Crystal & Space group & Theory & Remark & net magnetization [μB/atom] \\
\hline
CaFeO$_{10}$Si$_{4}$ & P4/ncc, No. 130 & r2SCAN+U & the magnetic order is undecided & 0.25 \\
In$_{2}$Sc$_{2}$Se & R$\bar{3}$m, No. 166 & r2SCAN & - & 0.00 \\
AlP$_{3}$Sr$_{3}$ & Cmce, No. 64 & r2SCAN+rVV10 & - & 0.00 \\
IrRe & P$\bar{6}$m2, No. 187 & r2SCAN & - & 0.00 \\